First-principles data

Calculations on one NH3 molecule in hydrogen-free a-SiOC containing 9 at.% carbon (Si42C10O64 cell) (diffusion bottleneck of a single cell, in an Si14C2O12 ring, centered 2.97 Å from the closest atom of the guest-free glass, closest contact d(H–O) = 2.45 Å) with rev-vdW-DF2 on r²SCAN+rVV10 geometries (remark: not checked against measurements; the glass is a bond-switching model; for the intact gas, which may also react with the glass; a lower path may be missing) yield an activation energy of permeability (peak of the lowest-barrier path across the glass, gas-phase reference) of -0.21 eV and an overall diffusion barrier along the optimal minimum-energy path (MEP) through the glass, referenced to the lowest-energy site of 0.48 eV.
With PBE0-D3(BJ) on r²SCAN+rVV10 geometries, we obtain for one He atom in amorphous organosilicate dielectric (SiCOH) averaging 0.33 methyl groups per silicon atom (simulated as Si30C10O55H30) (at the diffusion-path bottleneck for a single cell, surrounding ring of 11 Si and 11 O, nearest atom of the undisturbed glass 1.78 Å from the centre, closest gas–glass pair He–H at 2.09 Å) (remark: not checked against measurements; the glass is a bond-switching model) an activation energy of permeability (peak of the lowest-barrier path across the glass, gas-phase reference) of 0.20 eV and an overall diffusion barrier along the optimal minimum-energy path (MEP) through the glass, referenced to the lowest-energy site of 0.24 eV.
With r²SCAN+rVV10, we obtain for one H2 molecule in Si44N62H26 supercell representing amorphous SiN:H with 20 at% H (bottleneck aperture in one simulation box, ringed by 6 Si and 6 N atoms, centered 1.72 Å from the closest atom of the empty glass, 1.76 Å H-to-H closest contact) (remark: not checked against measurements; the glass is a bond-switching model) an activation energy of permeability (peak of the lowest-barrier path across the glass, gas-phase reference) of 1.48 eV, an overall diffusion barrier along the optimal minimum-energy path (MEP) through the glass, referenced to the lowest-energy site of 1.53 eV and a zero-point energy correction to the permeation barrier of 0.17 eV.
With r²SCAN+rVV10, we obtain for one Ne atom in borophosphosilicate glass (Si28B6P4O75, B:P:Si = 3:2:14) (at the bottleneck window of one cell, a ring made up of 5 Si, 1 B, 1 P and 7 O, centered 2.04 Å from the nearest atom of the guest-free glass, shortest contact r(Ne···O) = 2.45 Å) (remark: not checked against measurements; the glass is a bond-switching model; the top is approximate, as no saddle converged) an activation energy of permeability (peak of the lowest-barrier path across the glass, gas-phase reference) of 0.22 eV, an overall diffusion barrier along the optimal minimum-energy path (MEP) through the glass, referenced to the lowest-energy site of 0.37 eV and a zero-point energy correction to the permeation barrier of 0.02 eV.
Calculations on one NH3 molecule in a-SiC:H with 42 at.% H (modeled as Si40C44H60) with rev-vdW-DF2 on r²SCAN+rVV10 geometries (remark: not checked against measurements; the glass is a bond-switching model; in some cells a lower path may be missing) yield an activation energy for permeation, from the gas phase to the top of the easiest path through the glass (median of 5 cells) of 1.32 eV and a diffusion energy barrier ΔE_diff (top of the easiest pathway through the glass, with the lowest-energy site as zero), median value for 5 cells of 1.82 eV.
Calculations on one He atom in amorphous Si4O5N2 (at one cell's bottleneck, in a ring of 8 Si, 3 N and 5 O atoms, centred 1.98 Å from the nearest atom of the undisturbed glass, closest contact He to O 2.21 Å) with r²SCAN on r²SCAN+rVV10 geometries (remark: not checked against measurements; a learned potential made the glass) yield an activation energy of permeability (peak of the lowest-barrier path across the glass, gas-phase reference) of 0.51 eV and an overall diffusion barrier along the optimal minimum-energy path (MEP) through the glass, referenced to the lowest-energy site of 0.50 eV.
With PBE0-D3(BJ) on r²SCAN+rVV10 geometries, we obtain for one NH3 molecule in non-crystalline SiO2 (remark: not checked against measurements; a learned potential made the glass; in some cells a lower path may be missing) an activation energy for permeation, from the gas phase to the top of the easiest path through the glass (median of 5 cells) of 0.18 eV and a diffusion energy barrier ΔE_diff (top of the easiest pathway through the glass, with the lowest-energy site as zero), median value for 5 cells of 0.81 eV.
Calculations on one Ar atom in non-crystalline Al2SiO5 (at the migration bottleneck of one glass model, inside a ring with 5 Al and 5 O members, centred 1.04 Å from the nearest atom before gas insertion, tightest contact 2.46 Å from guest Ar to host O) with r²SCAN on r²SCAN+rVV10 geometries (remark: not checked against measurements; a learned potential made the glass; bonds of the glass change) yield an activation energy of permeability (peak of the lowest-barrier path across the glass, gas-phase reference) of 4.35 eV and an overall diffusion barrier along the optimal minimum-energy path (MEP) through the glass, referenced to the lowest-energy site of 3.31 eV.
Calculations on one Ar atom in amorphous GeS2 (at one cell's bottleneck, centred 2.48 Å from the nearest atom of the undisturbed glass, closest contact Ar to S 3.02 Å) with rev-vdW-DF2 on r²SCAN+rVV10 geometries (remark: not checked against measurements; a learned potential made the glass; the top is approximate, as no saddle converged) yield an activation energy of permeability (peak of the lowest-barrier path across the glass, gas-phase reference) of 0.72 eV and an overall diffusion barrier along the optimal minimum-energy path (MEP) through the glass, referenced to the lowest-energy site of 0.87 eV.
Calculations on one H2 molecule in amorphous Si36O75H6 cell representing SiO2 with one OH per six silicon atoms (bottleneck aperture in one simulation box, ringed by 10 Si and 10 O atoms, centered 1.65 Å from the closest atom of the empty glass, 2.01 Å H-to-H closest contact) with r²SCAN on r²SCAN+rVV10 geometries (remark: not checked against measurements; the glass is a bond-switching model) yield an activation energy of permeability (peak of the lowest-barrier path across the glass, gas-phase reference) of 0.52 eV and an overall diffusion barrier along the optimal minimum-energy path (MEP) through the glass, referenced to the lowest-energy site of 0.56 eV.
With r²SCAN+rVV10, we obtain for one NH3 molecule in amorphous Si36N22C28H54 (SiCN:H, [H] = 39 at.%) (one cell's permeation bottleneck, inside a 13 Si/10 C/3 N ring, center 1.84 Å from the nearest original glass atom position, tightest contact 2.01 Å from H to H) (remark: not checked against measurements; the glass is a bond-switching model) an activation energy of permeability (peak of the lowest-barrier path across the glass, gas-phase reference) of 0.37 eV, an overall diffusion barrier along the optimal minimum-energy path (MEP) through the glass, referenced to the lowest-energy site of 0.90 eV and a zero-point energy correction to the permeation barrier of 0.08 eV.
Calculations on one H2 molecule in amorphous TiSi2O6 with PBE0-D3(BJ) on r²SCAN+rVV10 geometries (remark: not checked against measurements; a learned potential made the glass) yield an activation energy for permeation, from the gas phase to the top of the easiest path through the glass (median of 5 cells) of 0.32 eV.
With rev-vdW-DF2 on r²SCAN+rVV10 geometries, we obtain for one N2 molecule in PSG with a cation fraction P/(P + Si) of 1/9 (model Si32P4O74) (remark: not checked against measurements; the glass is a bond-switching model) an activation energy for permeation, from the gas phase to the top of the easiest path through the glass (median of 5 cells) of 0.98 eV and a diffusion energy barrier ΔE_diff (top of the easiest pathway through the glass, with the lowest-energy site as zero), median value for 5 cells of 1.23 eV.
Calculations on one H2 molecule in OSG network (SiCOH) of composition Si27C18O45H54 with 1.5 silicon atoms per CH3 group (closest guest–host pair H···H at 2.34 Å, in one cell's bottleneck centred 1.9 Å from the nearest atom of the glass without the guest) with PBE0-D3(BJ) on r²SCAN+rVV10 geometries (remark: not checked against measurements; the glass is a bond-switching model) yield an activation energy of permeability (peak of the lowest-barrier path across the glass, gas-phase reference) of 0.00 eV and an overall diffusion barrier along the optimal minimum-energy path (MEP) through the glass, referenced to the lowest-energy site of 0.13 eV.
Calculations on one Ne atom in fluorine-doped silicate glass (SiOF) with 7 at% F (Si36F8O68 supercell) (at the migration bottleneck of one glass model, inside a ring with 11 Si and 11 O members, centred 2.17 Å from the nearest atom before gas insertion, tightest contact 2.53 Å from guest Ne to host O) with rev-vdW-DF2 on r²SCAN+rVV10 geometries (remark: not checked against measurements; the glass is a bond-switching model) yield an activation energy of permeability (peak of the lowest-barrier path across the glass, gas-phase reference) of 0.27 eV and an overall diffusion barrier along the optimal minimum-energy path (MEP) through the glass, referenced to the lowest-energy site of 0.37 eV.
Calculations on one Ar atom in non-crystalline Ta2O5 (at the migration bottleneck of one glass model, inside a ring with 5 Ta and 5 O members, centred 0.56 Å from the nearest atom before gas insertion, tightest contact 2.55 Å from guest Ar to host O) with r²SCAN+rVV10 (remark: not checked against measurements; a learned potential made the glass; bonds of the glass change) yield an activation energy of permeability (peak of the lowest-barrier path across the glass, gas-phase reference) of 2.93 eV, an overall diffusion barrier along the optimal minimum-energy path (MEP) through the glass, referenced to the lowest-energy site of 2.69 eV and a zero-point energy correction to the permeation barrier of 0.04 eV.
Calculations on one Ar atom in borosilicate glass with four B to 15 Si (modelled as Si30B8O72) (at one cell's bottleneck, in a ring of 7 Si, 1 B and 8 O atoms, centred 1.94 Å from the nearest atom of the undisturbed glass, closest contact Ar to O 2.65 Å) with rev-vdW-DF2 on r²SCAN+rVV10 geometries (remark: not checked against measurements; the glass is a bond-switching model) yield an activation energy of permeability (peak of the lowest-barrier path across the glass, gas-phase reference) of 1.35 eV and an overall diffusion barrier along the optimal minimum-energy path (MEP) through the glass, referenced to the lowest-energy site of 1.58 eV.
Calculations on one H2O molecule in non-crystalline HfAl2O5 (at the bottleneck of one simulation cell, centered 1.72 Å from the nearest atom of the unperturbed glass, shortest guest–host contact H···O 1.45 Å) with PBE0-D3(BJ) on r²SCAN+rVV10 geometries (remark: not checked against measurements; a learned potential made the glass; bonds of the glass change; for the intact gas, which may also react with the glass; the gas reacts beyond the saddle) yield an activation energy of permeability (peak of the lowest-barrier path across the glass, gas-phase reference) of 2.00 eV and an overall diffusion barrier along the optimal minimum-energy path (MEP) through the glass, referenced to the lowest-energy site of 2.91 eV.
With PBE0-D3(BJ) on r²SCAN+rVV10 geometries, we obtain for one H2 molecule in sp²-bonded amorphous phase of BN (at the bottleneck of one cell, in a ring of 8 B and 8 N atoms, centered 2.03 Å from the nearest atom of the unperturbed glass, shortest contact H–B 2.16 Å) (remark: not checked against measurements; the glass is a bond-switching model; for the intact gas, which may also react with the glass) an activation energy of permeability (peak of the lowest-barrier path across the glass, gas-phase reference) of 0.43 eV and an overall diffusion barrier along the optimal minimum-energy path (MEP) through the glass, referenced to the lowest-energy site of 0.57 eV.
With r²SCAN on r²SCAN+rVV10 geometries, we obtain for one HCl molecule in Si32C16O48H32 model of organosilicate glass (SiCOH) in which one bridge in four is CH2 (diffusion bottleneck of a single cell, in an Si9C3O6 ring, centered 2.11 Å from the closest atom of the guest-free glass, closest contact d(H–O) = 1.87 Å) (remark: not checked against measurements; the glass is a bond-switching model; the top is approximate, as no saddle converged) an activation energy of permeability (peak of the lowest-barrier path across the glass, gas-phase reference) of 0.91 eV and an overall diffusion barrier along the optimal minimum-energy path (MEP) through the glass, referenced to the lowest-energy site of 1.13 eV.
With PBE0-D3(BJ) on r²SCAN+rVV10 geometries, we obtain for one He atom in non-crystalline AlN (at the bottleneck of one cell, in a ring of 4 Al and 4 N atoms, centered 1.69 Å from the nearest atom of the unperturbed glass, shortest contact He–Al 1.82 Å) (remark: not checked against measurements; a learned potential made the glass) an activation energy of permeability (peak of the lowest-barrier path across the glass, gas-phase reference) of 2.10 eV and an overall diffusion barrier along the optimal minimum-energy path (MEP) through the glass, referenced to the lowest-energy site of 1.55 eV.
With PBE0-D3(BJ) on r²SCAN+rVV10 geometries, we obtain for one He atom in non-crystalline TiO2 (at the migration bottleneck of one glass model, inside a ring with 5 Ti and 5 O members, centred 1.73 Å from the nearest atom before gas insertion, tightest contact 2.04 Å from guest He to host O) (remark: not checked against measurements; a learned potential made the glass) an activation energy of permeability (peak of the lowest-barrier path across the glass, gas-phase reference) of 1.27 eV and an overall diffusion barrier along the optimal minimum-energy path (MEP) through the glass, referenced to the lowest-energy site of 1.15 eV.
With r²SCAN+rVV10, we obtain for one Xe atom in hydrogenated amorphous carbon (a-C:H, 36 at.% H, C96H54 cell) (one simulation cell's bottleneck, ring of 17 C atoms, centered 1.47 Å from the closest atom of the pristine glass, closest contact Xe···H = 2.27 Å) (remark: not checked against measurements; the glass is a bond-switching model) an activation energy of permeability (peak of the lowest-barrier path across the glass, gas-phase reference) of 4.52 eV, an overall diffusion barrier along the optimal minimum-energy path (MEP) through the glass, referenced to the lowest-energy site of 4.01 eV and a zero-point energy correction to the permeation barrier of 0.02 eV.
With PBE0-D3(BJ) on r²SCAN+rVV10 geometries, we obtain for one Ne atom in amorphous SiOCN with 11% H (modelled as Si40O40N18C10H14) (at one cell's bottleneck, in a ring of 8 Si, 1 C, 2 N and 5 O atoms, centred 2.13 Å from the nearest atom of the undisturbed glass, closest contact Ne to H 2.23 Å) (remark: not checked against measurements; the glass is a bond-switching model) an activation energy of permeability (peak of the lowest-barrier path across the glass, gas-phase reference) of 0.10 eV and an overall diffusion barrier along the optimal minimum-energy path (MEP) through the glass, referenced to the lowest-energy site of 0.19 eV.
With r²SCAN on r²SCAN+rVV10 geometries, we obtain for one Ne atom in non-crystalline Al2O3 (at the bottleneck of one cell, in a ring of 5 Al and 5 O atoms, centered 1.81 Å from the nearest atom of the unperturbed glass, shortest contact Ne–Al 2.17 Å) (remark: not checked against measurements; a learned potential made the glass; bonds of the glass change) an activation energy of permeability (peak of the lowest-barrier path across the glass, gas-phase reference) of 3.29 eV and an overall diffusion barrier along the optimal minimum-energy path (MEP) through the glass, referenced to the lowest-energy site of 3.15 eV.
Calculations on one H2O molecule in amorphous SiOₓ with x = 1.75 (modelled as Si40O70) (at one cell's bottleneck, in a ring of 7 Si and 6 O atoms, centred 1.98 Å from the nearest atom of the undisturbed glass, closest contact H to O 1.80 Å) with r²SCAN on r²SCAN+rVV10 geometries (remark: not checked against measurements; the glass is a bond-switching model) yield an activation energy of permeability (peak of the lowest-barrier path across the glass, gas-phase reference) of 0.54 eV and an overall diffusion barrier along the optimal minimum-energy path (MEP) through the glass, referenced to the lowest-energy site of 0.95 eV.
Calculations on one Kr atom in amorphous Si2N2O with rev-vdW-DF2 on r²SCAN+rVV10 geometries (remark: not checked against measurements; a learned potential made the glass) yield an activation energy for permeation, from the gas phase to the top of the easiest path through the glass (median of 5 cells) of 6.30 eV.
Calculations on one Ar atom in non-crystalline Si3N4 (at the bottleneck of one cell, in a ring of 6 Si and 6 N atoms, centered 1.08 Å from the nearest atom of the unperturbed glass, shortest contact Ar–Si 2.13 Å) with r²SCAN+rVV10 (remark: not checked against measurements; a learned potential made the glass; bonds of the glass change) yield an activation energy of permeability (peak of the lowest-barrier path across the glass, gas-phase reference) of 7.15 eV, an overall diffusion barrier along the optimal minimum-energy path (MEP) through the glass, referenced to the lowest-energy site of 6.19 eV and a zero-point energy correction to the permeation barrier of 0.04 eV.
Calculations on one Ar atom in amorphous ZrO2 (at one cell's bottleneck, centred 2.23 Å from the nearest atom of the undisturbed glass, closest contact Ar to O 2.59 Å) with r²SCAN on r²SCAN+rVV10 geometries (remark: not checked against measurements; a learned potential made the glass; bonds of the glass change; what the saddle joins is unconfirmed; the barrier is only a lower bound for its path) yield an activation energy of permeability (peak of the lowest-barrier path across the glass, gas-phase reference) of 5.51 eV and an overall diffusion barrier along the optimal minimum-energy path (MEP) through the glass, referenced to the lowest-energy site of 4.02 eV.
Calculations on one Ar atom in OSG network (SiCOH) of composition Si22C22O33H66 with as many CH3 groups as silicon atoms (at the bottleneck of one simulation cell, centered 1.87 Å from the nearest atom of the unperturbed glass, shortest guest–host contact Ar···H 2.63 Å) with r²SCAN on r²SCAN+rVV10 geometries (remark: not checked against measurements; the glass is a bond-switching model) yield an activation energy of permeability (peak of the lowest-barrier path across the glass, gas-phase reference) of 0.31 eV and an overall diffusion barrier along the optimal minimum-energy path (MEP) through the glass, referenced to the lowest-energy site of 0.33 eV.